When a manganese interstitial in cubic CdS [F$\bar{4}$3m] (using elemental reference phases for the atomic chemical potentials) is calculated with r2SCAN with HSE06 band edges (remark: a lower state may be missing; not checked against measurements), the formation energy with Fermi level in mid gap is -0.65 eV and the most stable charge with Fermi level in mid gap is 2 e. We ran rev-vdW-DF2//r2SCAN+rVV10 on the reaction NH3(g) + CH3* → NH2* + CH4(g) (exchange with a surface group; the molecule's H atom bonds to the surface group's C atom, and the rest of the molecule stays on the surface) at a surface Ga atom on otherwise bare GaN(10$\bar{1}$0) surface under +1.5% biaxial strain (next to an H-covered N atom, in-plane cell area 1.35 nm²) (remark: not checked against measurements) and found that its adsorption energy before reaction (negative if bound) is -1.48 eV, its reaction energy (from the separated reactants to the separated products) is -0.42 eV and its reaction energy (from the separated reactants to the adsorbed products, before desorption) is -0.16 eV. When hydrogen transfer from cyclo[CH(CH$_{3}$)CH$_{2}$CH$_{2}$CH$_{2}$CH$_{2}$]* to the Si-terminated ZrSi$_{2}$(021) surface (axes c < a < b), giving cyclo[C(CH$_{3}$)CH$_{2}$CH$_{2}$CH$_{2}$CH$_{2}$]* + H* is calculated with RPBE//rev-vdW-DF2, the energy of the transition state relative to the gas-phase reactant is 1.59 eV. We ran rev-vdW-DF2 on the band of the scissor of CH2 bonded to C and Ru (mixed with the C-C stretch of CH2 bonded to C and Ru; antisymmetric deformation of CH3 bonded to C; 2 modes per cell) at the reacting site after the step O-H* + Ru(EtCp)(dmpd) → O-Ru(dmpd)* + EtCpH (dmpd = 2,4-dimethylpentadienyl) on SiO$_{2}$(101) (α-cristobalite, 4.9 single silanols/nm²) (cell area 1.6 nm²) (remark: such values missed their lab check in r2SCAN+rVV10; the product may have lower forms) and found that its harmonic wavenumber (intensity-weighted mean) is 1472 cm-1. When an O atom (neighbours Zn at 1.83 Å (which has 3 O), Zn at 1.97 Å (5 O), In at 2.04 Å (4 O); 2.59 Å from the defect) at an O vacancy (charge +2; the missing O was bonded to 1 In and 3 Zn; nearest metals Zn at 1.9 Å, Zn at 2.3 Å, Zn at 2.4 Å, In at 2.5 Å and In at 3.3 Å) in amorphous InZnO_x (In/Zn = 2/1) is calculated with HSE06 on r2SCAN geometries (remark: such values missed their lab check; a learned potential made the glass), the quadrupole coupling C_Q of ¹⁷O is 5.77 MHz and the field-gradient asymmetry η is 0.56. When a nitrogen interstitial in monoclinic ZrO$_{2}$ (M$_{tot}$ = 0 μ_B at q = -1, M$_{tot}$ = 1 μ_B at q = -2) is calculated with HISS (remark: a lower electronic state was found; one charge is never the lowest (negative U); one vibration describes it poorly; from an extrapolated curve; such values missed their lab check), the Huang Rhys factor (charge -2, from the geometry of charge -1) is 100. When a short-circuited IrO$_{2}$(100)/Hf$_{0.5}$Zr$_{0.5}$O$_{2}$(001)/IrO$_{2}$(100) capacitor with a polar Pca2_1 film and O-terminated electrodes (8 cation planes thick, ordered alloy, rutile IrO2 strained to fit the film, abrupt single-domain model, polarization counted from cubic fluorite, with 1/2 O removed and 1/2 F added for each outermost cation at its top interface, polarized away from the top interface) is calculated with TASK on r2SCAN+rVV10 geometries (remark: not checked against measurements), the out-of-plane electric field in the film (negative if it opposes the polarization) is -7.7 MV/cm. We ran DFT-r2SCAN on an O atom (bonded to 1 In, 1 Ga and 1 Zn; 3.22 Å from the defect) at an O vacancy (charge 0; the missing O was bonded to 2 In and 1 Ga; nearest metals In at 1.3 Å, In at 1.8 Å, Ga at 2.9 Å, Zn at 3.3 Å and Zn at 3.5 Å) in amorphous In-Ga-Zn oxide (In:Ga:Zn = 1:3:2) (remark: such values missed their lab check; a learned potential made the glass) and found that its quadrupole coupling C_Q of ¹⁷O is 4.54 MHz and its field-gradient asymmetry η is 0.75. When Ir(100): cyclo[CH$_{2}$CH$_{2}$CH$_{2}$CH$_{2}$CH$_{2}$CH$_{2}$CH$_{2}$CH]* → cyclo[CH$_{2}$CH$_{2}$CH$_{2}$CH$_{2}$CH$_{2}$CH$_{2}$CHCH]* + H* is calculated with optB88-vdW//rev-vdW-DF2 (remark: not checked against measurements), the reaction energy (each species adsorbed separately) is -0.68 eV. We ran harmonic transition-state theory on r2SCAN+rVV10//rev-vdW-DF2 on CH$_{3}$CHNCH$_{3}$(ads) → CH$_{3}$CNCH$_{3}$(ads) + H(ads) on Al-terminated NiAl(100) (remark: the same calculation in rev-vdW-DF2 missed its lab check on barriers) and found that its log10 of the forward rate constant in s⁻¹ (200 °C) is 8.8, its log10 of the forward rate constant in s⁻¹ (300 °C) is 9.6, its log10 of the forward rate constant in s⁻¹ (400 °C) is 10.2, its log10 of the backward rate constant in s⁻¹ (300 °C, per site at unit coverages) is 7.2 and its log10 of the reaction probability per collision from the gas (300 °C) is 0.0. When the sulfur-beryllium pair (S$_{C}$–Be$_{Si}$) in 4H-SiC (4H polytype, charge +1, spin 1/2, on the hexagonal site of Si and the quasi-cubic site of C, about C1 symmetry, nucleus: Si with 4 C at 1.87 to 1.90 Å, 1.87 Å from the atom with the most spin) is calculated with PBEsol on HSE06 geometries (remark: the isotropic part lacks core polarization), the isotropic ²⁹Si hyperfine coupling a is 12.8 MHz and the axial ²⁹Si hyperfine coupling b (A∥ = a + 2b) is -1.02 MHz. We ran DFT-r2SCAN on the pair of off-center substitutional O atoms on Ni sites in nickel silicide NiSi [Pnma] (MnP-type structure, 96-site supercell, pair separation 2.80 Å, ideal site separation 3.34 Å, 1 shared host neighbour(s), each O coordinated by 3 Si) and found that its change in the relaxation volume on pairing is 0.8 Å³, its largest displacement of a host atom is 0.27 Å, its Bader charge of O is -1.71 e, its shortest O-Si distance is 1.73 Å and its displacement of O off the lattice site is 1.16 Å. When Sn on Al's site in GaAl3P4 [P-43m] (an ordered alloy) is calculated with DFT-r2SCAN, the Bader charge of the Sn atom (defect charge +1) is 1.07 e. We ran rev-vdW-DF2 on solid Nb(C5H15N2Si)2(NtBu)(NMe2) (C5H15N2Si has SMILES CN(C)[N-][Si](C)(C)C) (molecular solid in P21/c, primitive cell of 4 formula units, assumed to pack like the corresponding tantalum compound) and found that its density is 1.213 g/cm³ and its lattice constant along the unique axis is 15.861 Å. When Mg on Ga's site next to interstitial Ga in beta-Ga2O3 [C2/m] (charge +1, spin 1/2, on the Ga site with 6 O at a mean 2.00 Å, about C1 symmetry, nucleus: Ga with 4 O at 1.82 to 2.21 Å and 1 Ga at 2.48 Å, part of the defect and with the most spin) is calculated with r2SCAN on HSE06 geometries (remark: this charge is never the stable one), the quadrupole coupling eQVzz/h of ⁶⁹Ga is -20.9 MHz and the net spin on the atom (in its Voronoi cell) is 0.280 electrons. We ran DFT-PBEsol on O diffusion along the coincidence interface of Ir(111) with β-Si$_{3}$N$_{4}$(0001) (25:3 surface unit cells, twist angle 30°, in-plane strain in Si$_{3}$N$_{4}$ of 3.2% and 3.2%) (remark: the same calculation in r2SCAN missed its lab check; an idealized interface) and found that its energy of the substitutional O above the most stable state of O there is 0.00 eV. We ran PBEsol on r2SCAN geometries on zinc diffusion via vacancies in molybdenum carbide MoC [P$\bar{6}$m2] (Mo-site substitutional–vacancy pair, vacancy also on the Mo site) (remark: the same calculation in r2SCAN missed its lab check) and found that its activation energy of diffusion at a fixed vacancy concentration is 2.42 eV. When polar orthorhombic (Pca21) ZrO2 with Er on 6.25% of the cation sites and compensating vacancies on 1.56% of the O sites ((001) film at +2% biaxial strain, one quasi-random Zr30Er2O63 cell, uniform polarization reversal with oxygen crossing the cation planes, through Pbcm) is calculated with DFT (LDA) (remark: not checked against measurements), the switching barrier is 130.9 meV per formula unit, the energy of the reversed state relative to the start, with the dopants left in place is 2.5 meV per formula unit and the spontaneous polarization (half the charge switched along c) is 67.0 μC/cm². We ran RPBE on r2SCAN geometries on manganese diffusion via vacancies in niobium nitride NbN [P$\bar{6}$m2] (N-site substitutional–vacancy pair, vacancy also on the N site) (remark: the same calculation in r2SCAN missed its lab check; an upper bound; a lower path may be missing) and found that its activation energy of diffusion at a fixed vacancy concentration is 2.45 eV. When the removal of one surface atom as ZrF4(g) on initially bare ZrN(100), after adsorbing 7.2 F per nm² (0.84 nm² cell) is calculated with RPBE//r2SCAN+rVV10 (remark: not checked against measurements; an upper bound), the removal energy (at the easiest site found, with any ligands taken from the surface) is 2.47 eV. When isolated Mg atom on a suspended pristine GaS monolayer is calculated with r2SCAN+rVV10 (remark: not checked against measurements; the highest hop lies on one face, not in the crossing), the barrier to pass through the sheet from where it lands is 1.25 eV. We ran DFT-r2SCAN on an O vacancy near an interface of the ZrO$_{2}$/SiO$_{2}$/Si(001) stack (2.3 Å into a-SiO$_{2}$ from interface 3, where SiO$_{2}$ meets ZrO$_{2}$ (second interface), site with 2 bonds to Si) (remark: one site in one model; includes a wider rearrangement of the stack; not converged with the cell's size; the same calculation in HSE06 missed its lab check) and found that its effective correlation energy U (charge +1) is -1.66 eV. We ran r2SCAN+rVV10 on the reaction C2H5* → H* + C2H4(g) (β-hydride elimination; the group's β H atom goes to the Ge atom that bore the alkyl) at the two atoms of one dimer (Ge-C2H5 and Ge-H) on otherwise H-covered Ge(001)-2×1 (2.56 nm² cell) (remark: not checked against measurements; a lower path may exist; other bonds change too) and found that its activation barrier is 3.44 eV and its reverse barrier (from the adsorbed products) is 0.86 eV. When a surface Co atom (bonded to 7 Si, and to Ti of the adsorbate; 0.5 Å below the adsorbate-free surface's top heavy atom) beside intact adsorbed TiBr4 on clean Si-Co-Si trilayer-terminated CoSi$_{2}$(111) (coverage = 0.91/nm2) is calculated with PBEsol ΔSCF on r2SCAN+rVV10 geometries (remark: its lab check passed, but had no case like this; partly dissociated, with a bond stretched by over 18%; at best metastable, as a reacted form is lower), the core-level Co 2p3/2 binding-energy shift (relative to the substrate's own line) is 0.26 eV. We ran HSE06 on r2SCAN geometries on interstitial Zn at the Ga core of the 30° Shockley partial in GaP [F-43m] (Burgers vector 1/6⟨112⟩, line along ⟨110⟩, glide plane (111), core structure: glide set, with its core atoms paired along the line, one defect per 15.4 Å of line) (remark: the same calculation in r2SCAN missed its lab check in Si) and found that its binding energy to the dislocation (positive if they attract, Fermi level 0.71 eV above the valence band) is 1.42 eV and its binding energy to the dislocation (positive if they attract, Fermi level 1.96 eV above the valence band) is 1.75 eV. We ran DFT-r2SCAN on a suspended (0001)-oriented film, 5.1 nm in thickness, of Ti [P6$_{3}$/mmc] (at 300 K, for charge transport in the [1$\bar{1}$00] direction in a slab of 22 atomic planes) (remark: not checked against measurements; magnetic here, unlike the bulk, perhaps spuriously; functionals differ widely on its moments) and found that its ballistic conductance per width is 37.9 G₀/nm, its ballistic conductance per cross-sectional area is 0.576 ×10¹⁵ S/m², its ratio to the bulk's ballistic conductance per area is 0.968, its ratio to the bulk's conductivity (at the same constant relaxation time) is 0.898 and its share of the ballistic conductance in the better-conducting spin channel is 50 %. We ran r2SCAN molecular dynamics on the N PKA in BN [F$\bar{4}$3m] (184-atom simulation box at 0 K, 4 bonded B neighbours, impulse along [0.75 0.4 1] at 54° to the direction towards one of them, N atom 2.4 Å forward along the recoil axis and 0.9 Å off it) and found that its farthest excursion of the struck atom (after a recoil of 11.9 eV) is 0.99 Å, its farthest excursion of the struck atom (after a recoil of 17.2 eV) is 1.25 Å, its farthest excursion of the struck atom (after a recoil of 20.6 eV) is 1.42 Å, its farthest excursion of the struck atom (after a recoil of 24.8 eV) is 2.44 Å, its farthest excursion of the struck atom (after a recoil of 29.7 eV) is 2.63 Å and its farthest excursion of the struck atom (after a recoil of 32.6 eV) is 2.77 Å. We ran DFT-r2SCAN on a rhodium atom occupying a strontium lattice site in cubic TiSrO$_{3}$ [Pm$\bar{3}$m] and found that its distance from the Rh atom to its nearest neighbour, O (charge 0) is 2.12 Å, its displacement of the Rh atom from the lattice site (charge 0) is 0.94 Å, its distance from the Rh atom to its nearest neighbour, O (charge -1) is 2.07 Å and its displacement of the Rh atom from the lattice site (charge -1) is 1.61 Å. We ran DFT-r2SCAN on a Zn atom (bonded to 4 O; to 5 O without the defect; 2.46 Å from the defect) at an O vacancy holding one H (charge +1; as H on metal; the missing O was bonded to 2 Ga and 2 Zn; nearest metals Ga at 1.8 Å, Ga at 1.9 Å, Zn at 2.5 Å, Zn at 2.7 Å and Zn at 3.3 Å) in amorphous InGaZnO_x (In/Ga/Zn molar ratio 1/1/4) (remark: such values missed their lab check; a learned potential made the glass; includes a lasting rearrangement of the glass) and found that its quadrupole coupling C_Q of ⁶⁷Zn is -13.1 MHz and its field-gradient asymmetry η is 0.49. When an In atom (bonded to 6 O; 2.89 Å from the defect) at interstitial H (charge -1; as a hydroxyl; nearest metals Ga at 2.4 Å, In at 2.5 Å, In at 2.7 Å, In at 2.9 Å and In at 3.0 Å) in amorphous InGaO_x (In/Ga = 2/1) is calculated with LAK on r2SCAN geometries (remark: such values missed their lab check, which had only other elements; a learned potential made the glass; the structure isn't a minimum in HSE06; it may ionize in a larger cell; metals trap two of the electrons, and in HSE06 such forms are almost never as stable as charge +1), the quadrupole coupling C_Q of ¹¹⁵In is 258 MHz. We ran DD-PBE0 on HSE06 geometries on the magnesium-magnesium pair (Mg$_{Hf}$–Mg$_{Hf}$) in o-HfO$_{2}$ [Pca2$_{1}$] (charge -1, spin 1/2, about C1 symmetry, nucleus: Mg with 7 O at 1.95 to 2.35 Å, part of the defect, 2.06 Å from the atom with the most spin) (remark: this charge is never the stable one; the electron may be partly the host's own; the isotropic part lacks core polarization) and found that its isotropic ²⁵Mg hyperfine coupling a is 0.92 MHz and its axial ²⁵Mg hyperfine coupling b (A∥ = a + 2b) is -0.30 MHz. We ran PBEsol + Kubo-Greenwood on S randomly substituted for Ru in Ru [P6$_{3}$/mmc] (3.1 defects per 100 lattice sites, static lattice, directionally averaged) and found that its residual resistivity is 27.3 μΩ cm and its residual resistivity per defect concentration is 8.7 μΩ cm per % of sites.